Crystal	Symmetry	System	Functional	Electron affinity (EA) [eV]
orthorhombic ZnGeN2	Pna21	(100) surface, 13.8 Å film	PBE+D3(BJ)	4.45
HgZnSeTe	P3m1	(11-20) surface, 8.6 Å film	PBE	4.25